DFT results

r2SCAN+rVV10 gives P21/c ZrO2 with 6.25% of the cations replaced by Be, charge-balanced by O vacancies at 3.12% site concentration (zero external stress, random alloy modelled by one Zr30Be2O62 SQS) a CN_eff(Be) of 3.0, a mean bond length at Be sites of 1.559 Å, a CN_eff(Zr) of 6.6, a mean bond length at Zr sites of 2.134 Å, a CN_eff(O) of 3.1 and a mean bond length at O sites of 2.081 Å. r2SCAN+rVV10 gives a (111)-oriented rock-salt MgO/BeO superlattice (1 and 1 cation planes in turn, stress-free, space group R32) (remark: not checked against measurements; the rock-salt cell is probably only metastable; the structure is a saddle, not a minimum) a CN_eff(Be) of 3.7, a maximum displacement d_max of Be from its ideal site of 0.41 Å and a maximum displacement d_max of O from its ideal site of 0.17 Å.